Simulation summary

At the DFT-r2SCAN level, HoThAsSe [R3m] shows an energy of formation of -1.80 eV per atom. At the DFT-HSE06 level, Na3ReO5 [P3121] shows a net moment of 0.00 μB per atom. At the the learned potential PET-MAD (on structures that it relaxed and DFT didn't) level, NaRhO2 [Fd-3m] (ion: Na, by: vacancy) shows a migration barrier for Na by vacancies, by a learned potential of 1.07 eV and a migration barrier for Na by vacancies in all three directions, by a learned potential of 1.07 eV. According to DFT-r2SCAN, TiSi3O8 [P3221] has a net moment of 0.00 μB per atom.